The (0001) surface plane of Mg3Nb6O11 in P-3m1 was studied in r2SCAN+rVV10, where its surface energy γ equals 1.80 J/m².
The (1 1 -3) surface plane of Na2SnTeO6 in P21/c was studied in r²SCAN, where its surface energy γ equals 1.43 J/m².